[r²SCAN+rVV10] bond-switch-generated a-SiO2 of normal density, reaction Si-O + HBr → Si-Br + H-O of one molecule with one Si-O bond, at a typical Si–O–Si linkage of 147°, breaking bond 1.6 Å, target Si bonded to 4 O, leaving O to 2 Si (remark: barely checked against measurements; the glass is a bond-switching model; probably about 0.2 eV too low, to judge by coupled cluster on molecules; the highest of 3 saddles; the attacked bond doesn't fully break; a higher saddle may lie on the way): transition-state energy (relative to the free gas and the empty glass) = 1.96 eV, activation barrier (from the molecule's lowest state beside the bond) = 1.94 eV
[r²SCAN+rVV10] a-HfSiO4, reaction Hf-O + HBr → Hf-Br + H-O of one molecule with one Hf-O bond, at one 1.99 Å bond selected for a low transition-state energy, attacked Hf coordinated by 5 O, leaving O by 1 Si and 1 Hf, Hf–O–Si angle 109° (remark: barely checked against measurements; a learned potential made the glass; probably about 0.2 eV too low, to judge by coupled cluster on molecules; the search is unsure in glasses with a metal; the attacked bond doesn't fully break): transition-state energy (relative to the free gas and the empty glass) = -0.22 eV, activation barrier (from the molecule's lowest state beside the bond) = 0.30 eV
[rev-vdW-DF2 on r²SCAN+rVV10 geometries] borosilicate glass with a 4:15 molar ratio of boron to silicon (model composition Si30B8O72), reaction B-O + HCl → B-Cl + H-O of one molecule with one B-O bond, minimum over the sampled bonds of this type (remark: barely checked against measurements; the glass is a bond-switching model; probably about 0.2 eV too low, to judge by coupled cluster on molecules; the attacked bond doesn't fully break): transition-state energy (relative to the free gas and the empty glass) = 0.45 eV
[PBE0-D3(BJ) on r²SCAN+rVV10 geometries] amorphous sp²-bonded BN, reaction B-N + HBr → B-Br + H-N of one molecule with one B-N bond, at one 1.44 Å bond picked as typical, with the attacked B bonded to 3 N, and the leaving N to 3 B at angles of 110° and 119° to the bond (remark: barely checked against measurements; the glass is a bond-switching model; probably about 0.2 eV too low, to judge by coupled cluster on molecules; the highest of 3 saddles): transition-state energy (relative to the free gas and the empty glass) = 2.68 eV, activation barrier (from the molecule's lowest state beside the bond) = 2.32 eV
[r²SCAN on r²SCAN+rVV10 geometries] a-ZrSiO4, reaction Si-O + H2 → Si-H + H-O of one molecule with one Si-O bond, scission of one typical 1.65 Å bond, first shell of attacked Si: 4 O, of departing O: 1 Si + 2 Zr, O-centered angles involving this bond 98° and 139° (remark: barely checked against measurements; a learned potential made the glass; probably about 0.2 eV too low, to judge by coupled cluster on molecules; the search is unsure in glasses with a metal; the attacked bond doesn't fully break): transition-state energy (relative to the free gas and the empty glass) = 2.63 eV
[PBE0-D3(BJ) on r²SCAN+rVV10 geometries] amorphous silicon oxycarbide with 9% C and no H (modelled as Si42C10O64), reaction Si-O + CH3OH → Si-OCH3 + H-O of one molecule with one Si-O bond, mean over 3 typical bonds (remark: barely checked against measurements; the glass is a bond-switching model; probably about 0.2 eV too low, to judge by coupled cluster on molecules): transition-state energy (relative to the free gas and the empty glass) = 1.68 eV
[r²SCAN on r²SCAN+rVV10 geometries] amorphous La2Si2O7, reaction Si-O + H2 → Si-H + H-O of one molecule with one Si-O bond, at one 1.63 Å bond picked as typical, with the attacked Si bonded to 4 O, and the leaving O to 1 Si and 2 La at angles of 103° and 134° to the bond (remark: barely checked against measurements; a learned potential made the glass; other bonds change too; probably about 0.2 eV too low, to judge by coupled cluster on molecules; the search is unsure in glasses with a metal; the highest of 2 saddles): transition-state energy (relative to the free gas and the empty glass) = 2.66 eV
[PBE0-D3(BJ) on r²SCAN+rVV10 geometries] a-Si4O5N2, reaction Si-N + HBr → Si-Br + H-N of one molecule with one Si-N bond, typical-bond average, N = 3 (remark: barely checked against measurements; a learned potential made the glass; probably about 0.2 eV too low, to judge by coupled cluster on molecules; many such bonds gave no path; at some sites the attacked bond doesn't fully break): transition-state energy (relative to the free gas and the empty glass) = 1.62 eV, activation barrier (from the molecule's lowest state beside the bond) = 1.66 eV
[r²SCAN on r²SCAN+rVV10 geometries] a-Ta3N5, reaction Ta-N + H2 → Ta-H + H-N of one molecule with one Ta-N bond, scission of a representative 2.18 Å bond, with 6 N around the attacked tantalum and 3 Ta around the leaving nitrogen, whose other bonds lie 92° and 95° from it (remark: barely checked against measurements; a learned potential made the glass; probably about 0.2 eV too low, to judge by coupled cluster on molecules; the search is unsure in glasses with a metal; the attacked bond doesn't fully break): transition-state energy (relative to the free gas and the empty glass) = 2.12 eV
[rev-vdW-DF2 on r²SCAN+rVV10 geometries] amorphous SiBCN with 8 at.% H (Si28B24N54C8H10 model), reaction Si-C + CH3OH → Si-OCH3 + H-C of one molecule with one Si-C bond, for one 1.93 Å Si–C bond selected for low transition-state energy, attacked Si coordinated by 3 N and 1 C, leaving C by 2 B and 2 Si, at 95°, 112° and 129° to the breaking bond (remark: barely checked against measurements; the glass is a bond-switching model; this glass's gap and easiest reactions may be those of defects; probably about 0.2 eV too low, to judge by coupled cluster on molecules): transition-state energy (relative to the free gas and the empty glass) = 1.16 eV, activation barrier (from the molecule's lowest state beside the bond) = 1.32 eV
[PBE0-D3(BJ) on r²SCAN+rVV10 geometries] a-Si2N2O, reaction Si-N + CH3OH → Si-OCH3 + H-N of one molecule with one Si-N bond, scission of a representative 1.72 Å bond, with 4 N around the attacked silicon and 3 Si around the leaving nitrogen, whose other bonds lie 118° and 128° from it (remark: barely checked against measurements; a learned potential made the glass; other bonds change too; probably about 0.2 eV too low, to judge by coupled cluster on molecules; the attacked bond doesn't fully break): transition-state energy (relative to the free gas and the empty glass) = 3.12 eV, activation barrier (from the molecule's lowest state beside the bond) = 0.64 eV
[PBE0-D3(BJ) on r²SCAN+rVV10 geometries] amorphous GeSe2, reaction Se-Se + HBr → Se-Br + H-Se of one molecule with one Se-Se bond, lowest found in a search over such bonds (remark: barely checked against measurements; a learned potential made the glass; probably about 0.2 eV too low, to judge by coupled cluster on molecules): transition-state energy (relative to the free gas and the empty glass) = 0.71 eV
[PBE0-D3(BJ) on r²SCAN+rVV10 geometries] non-crystalline SiC hydrogenated to 42 at.% H (cell formula Si40C44H60), reaction Si-C + H2S → Si-SH + H-C of one molecule with one Si-C bond, for one 1.9 Å bond chosen for a low-energy transition state, attacked Si bonded to 4 C, leaving C bonded to 4 Si at 86°, 121° and 122° to that bond (remark: barely checked against measurements; the glass is a bond-switching model; probably about 0.2 eV too low, to judge by coupled cluster on molecules): transition-state energy (relative to the free gas and the empty glass) = 1.23 eV, activation barrier (from the molecule's lowest state beside the bond) = 1.07 eV
[r²SCAN+rVV10] amorphous SiOCN with 11 at.% H (Si40O40N18C10H14 model), reaction Si-N + H2S → Si-SH + H-N of one molecule with one Si-N bond, at one 1.74 Å bond picked for a low transition state, with the attacked Si bonded to 1 O, 1 N and 2 C, and the leaving N to 1 H and 2 Si at angles of 113° and 121° to the bond (remark: barely checked against measurements; the glass is a bond-switching model; probably about 0.2 eV too low, to judge by coupled cluster on molecules; the attacked bond doesn't fully break): transition-state energy (relative to the free gas and the empty glass) = 0.33 eV, activation barrier (from the molecule's lowest state beside the bond) = 0.76 eV
[r²SCAN+rVV10] SiOₓ glass (x = 1.75, simulated as Si40O70), reaction Si-O + HBr → Si-Br + H-O of one molecule with one Si-O bond, single representative bond, d(Si–O) = 1.63 Å, ∠Si–O–Si = 147°, attacked Si bonded to 3 O + 1 Si, leaving O to 2 Si (remark: barely checked against measurements; the glass is a bond-switching model; probably about 0.2 eV too low, to judge by coupled cluster on molecules; the attacked bond doesn't fully break; a higher saddle may lie on the way): transition-state energy (relative to the free gas and the empty glass) = 1.53 eV, activation barrier (from the molecule's lowest state beside the bond) = 0.74 eV
[PBE0-D3(BJ) on r²SCAN+rVV10 geometries] a-InGaZnO4, reaction Zn-O + H2 → Zn-H + H-O of one molecule with one Zn-O bond, one representative 2.06 Å bond forming angles of 84°, 115° and 138° at O, with 5 O ligands on the attacked Zn and 2 Zn and 2 In on the leaving O (remark: barely checked against measurements; a learned potential made the glass; probably about 0.2 eV too low, to judge by coupled cluster on molecules; the search is unsure in glasses with a metal; reducing the cations instead may be far more favourable): transition-state energy (relative to the free gas and the empty glass) = 1.48 eV, activation barrier (from the molecule's lowest state beside the bond) = 0.98 eV
[rev-vdW-DF2 on r²SCAN+rVV10 geometries] amorphous GeS2, reaction Ge-S + H2S → Ge-SH + H-S of one molecule with one Ge-S bond, at one 2.22 Å bond picked as typical, with the attacked Ge bonded to 4 S, and the leaving S to 2 Ge at an angle of 106° to the bond (remark: barely checked against measurements; a learned potential made the glass; probably about 0.2 eV too low, to judge by coupled cluster on molecules): transition-state energy (relative to the free gas and the empty glass) = 0.91 eV, activation barrier (from the molecule's lowest state beside the bond) = 1.31 eV
[PBE0-D3(BJ) on r²SCAN+rVV10 geometries] silicon-rich amorphous SiN:H network in which H makes up 13% of the atoms (Si52N56H16 cell), reaction Si-H + HBr → Si-Br + H2 of one molecule with one Si-H bond, representative 1.48 Å bond, attacked Si with 1 H, 2 N and 1 Si neighbours, leaving H with 1 Si neighbours (remark: barely checked against measurements; the glass is a bond-switching model; probably about 0.2 eV too low, to judge by coupled cluster on molecules; the highest of 3 saddles; a higher saddle may lie on the way): transition-state energy (relative to the free gas and the empty glass) = 1.41 eV
[r²SCAN+rVV10] β-Si3N4(0001) with 6.0 NH2 and 6.0 NH per nm², etch step (*N)2(*NH)SiH + HCl(g) → (*N)2(*NH)SiCl + H2(g) (HCl replacing H), 1.50 nm² cell (remark: this method missed its lab check on barriers; a higher saddle may lie on the way): transition-state energy (relative to the separated reactants) = 0.80 eV, reverse barrier (from the adsorbed products) = 1.90 eV
[r²SCAN on r²SCAN+rVV10 geometries] organosilicate glass (SiCOH) with CH2 as a quarter of its bridges (modelled as Si32C16O48H32), reaction Si-C + H2S → Si-SH + H-C of one molecule with one Si-C bond, at one 1.9 Å bond picked for a low product, with the attacked Si bonded to 1 O and 3 C, and the leaving C to 2 H and 2 Si at angles of 108°, 109° and 117° to the bond (remark: barely checked against measurements; the glass is a bond-switching model; probably about 0.2 eV too low, to judge by coupled cluster on molecules): transition-state energy (relative to the free gas and the empty glass) = 2.83 eV, activation barrier (from the molecule's lowest state beside the bond) = 2.65 eV
[PBE0-D3(BJ) on r²SCAN+rVV10 geometries] a-La2O3, reaction La-O + H2 → La-H + H-O of one molecule with one La-O bond, for one 2.44 Å bond chosen for a low-energy transition state, attacked La bonded to 6 O, leaving O bonded to 4 La at 90°, 119° and 137° to that bond (remark: barely checked against measurements; a learned potential made the glass; probably about 0.2 eV too low, to judge by coupled cluster on molecules; the search is unsure in glasses with a metal; the attacked bond doesn't fully break): transition-state energy (relative to the free gas and the empty glass) = 0.05 eV, activation barrier (from the molecule's lowest state beside the bond) = 0.11 eV
[ωB97M-V//r²SCAN+rVV10] hydroxylated wurtzite ZnO(0001) surface with a bridging OH density of 5.6 nm⁻², reaction OH* + N2H4 → NHNH2* + H2O (surface group's replacement), surface supercell of 1.08 nm² (remark: not checked against measurements; the polar slab has an unscreened field; the product isn't quite the equation's): transition-state energy (relative to the separated reactants) = -1.08 eV, reverse barrier (from the adsorbed products) = 0.13 eV
[r²SCAN+rVV10] a-As2Se3, reaction As-As + H2 → As-H + H-As of one molecule with one As-As bond, at one 2.51 Å bond picked for a low transition state and as typical, with the attacked As bonded to 1 Se and 2 As, and the leaving As to 2 Se and 1 As at angles of 89° and 107° to the bond (remark: barely checked against measurements; a learned potential made the glass; other bonds change too; probably about 0.2 eV too low, to judge by coupled cluster on molecules): transition-state energy (relative to the free gas and the empty glass) = 1.96 eV, activation barrier (from the molecule's lowest state beside the bond) = 1.87 eV
[r²SCAN on r²SCAN+rVV10 geometries] a-MgSiO3, reaction Mg-O + H2 → Mg-H + H-O of one molecule with one Mg-O bond, one representative bond of length 2.03 Å between the attacked Mg (bound to 5 O) and the departing O (bound to 1 Si and 2 Mg, at 121° and 124° to the bond) (remark: barely checked against measurements; a learned potential made the glass; other bonds change too; probably about 0.2 eV too low, to judge by coupled cluster on molecules; the search is unsure in glasses with a metal): transition-state energy (relative to the free gas and the empty glass) = 2.33 eV, activation barrier (from the molecule's lowest state beside the bond) = 1.90 eV
[PBE0-D3(BJ) on r²SCAN+rVV10 geometries] SiO2 glass with six Si atoms per OH group (represented by Si36O75H6), reaction Si-O + H2S → Si-SH + H-O of one molecule with one Si-O bond, at a typical Si–O–Si linkage of 172°, breaking bond 1.59 Å, target Si bonded to 4 O, leaving O to 2 Si (remark: barely checked against measurements; the glass is a bond-switching model; probably about 0.2 eV too low, to judge by coupled cluster on molecules; the attacked bond doesn't fully break): transition-state energy (relative to the free gas and the empty glass) = 2.23 eV, activation barrier (from the molecule's lowest state beside the bond) = 1.97 eV
[PBE0-D3(BJ) on r²SCAN+rVV10 geometries] a-LaAlO3, reaction Al-O + H2 → Al-H + H-O of one molecule with one Al-O bond, scission of one typical 1.81 Å bond, first shell of attacked Al: 5 O, of departing O: 2 Al + 1 La, O-centered angles involving this bond 114° and 125° (remark: barely checked against measurements; a learned potential made the glass; other bonds change too; probably about 0.2 eV too low, to judge by coupled cluster on molecules; the search is unsure in glasses with a metal; the attacked bond doesn't fully break): transition-state energy (relative to the free gas and the empty glass) = 2.22 eV
[r²SCAN+rVV10] a-Ta2O5, reaction Ta-O + CH3OH → Ta-OCH3 + H-O of one molecule with one Ta-O bond, scission of a representative 2.03 Å bond, with 6 O around the attacked tantalum and 3 Ta around the leaving oxygen, whose other bonds lie 130° and 135° from it (remark: barely checked against measurements; a learned potential made the glass; other bonds change too; probably about 0.2 eV too low, to judge by coupled cluster on molecules; the search is unsure in glasses with a metal; the attacked bond doesn't fully break): transition-state energy (relative to the free gas and the empty glass) = 1.98 eV
[PBE0-D3(BJ) on r²SCAN+rVV10 geometries] amorphous Ga2O3, reaction Ga-O + H2S → Ga-SH + H-O of one molecule with one Ga-O bond, at one 1.91 Å bond picked for a low transition state, with the attacked Ga bonded to 5 O, and the leaving O to 3 Ga at angles of 120° and 121° to the bond (remark: barely checked against measurements; a learned potential made the glass; other bonds change too; probably about 0.2 eV too low, to judge by coupled cluster on molecules; the search is unsure in glasses with a metal; the attacked bond doesn't fully break): transition-state energy (relative to the free gas and the empty glass) = 0.57 eV, activation barrier (from the molecule's lowest state beside the bond) = 0.66 eV
[r²SCAN+rVV10] a-Hf2Si2O5N2, reaction Hf-O + NH3 → Hf-NH2 + H-O of one molecule with one Hf-O bond, for a single Hf–O bond of 2.33 Å chosen as representative, the attacked Hf having 5 O and 2 N nearest neighbours and the leaving O having 1 Si and 2 Hf, at 87° and 108° to the bond (remark: barely checked against measurements; a learned potential made the glass; other bonds change too; probably about 0.2 eV too low, to judge by coupled cluster on molecules; the search is unsure in glasses with a metal; the attacked bond doesn't fully break): transition-state energy (relative to the free gas and the empty glass) = 1.56 eV
[r²SCAN on r²SCAN+rVV10 geometries] B/P co-doped amorphous silica (3 B and 2 P per 14 Si, Si28B6P4O75 supercell), reaction B-O + H2S → B-SH + H-O of one molecule with one B-O bond, one typical site, d(B–O) = 1.36 Å, ∠B–O–Si = 137°, attacked B coordination 3 O, leaving O coordination 1 B + 1 Si (remark: barely checked against measurements; the glass is a bond-switching model; probably about 0.2 eV too low, to judge by coupled cluster on molecules; the attacked bond doesn't fully break): transition-state energy (relative to the free gas and the empty glass) = 2.17 eV, activation barrier (from the molecule's lowest state beside the bond) = 1.77 eV
[ωB97M-V//r²SCAN+rVV10] Cl-terminated Ge(001)-(2×1), reaction SiH2(g) + Cl* → SiH2Cl* (insertion in a surface bond) at a surface Sn atom next to Ge, surface supercell of 2.56 nm² (remark: not checked against measurements; a lower path may exist; a structure isn't fully relaxed): transition-state energy (relative to the separated reactants) = -1.42 eV
[r²SCAN+rVV10] hydroxylated HfO2 (monoclinic) (-111), 2.3 terminal + 2.3 bridging OH/nm^2, reaction O-H* + MoCl5 → O-MoCl4* + HCl (first ligand exchange), surface supercell of 1.31 nm² (remark: this method missed its lab check on barriers; a higher saddle may lie on the way; a lower path may exist): transition-state energy (relative to the separated reactants) = -1.73 eV, reverse barrier (from the adsorbed products) = 1.19 eV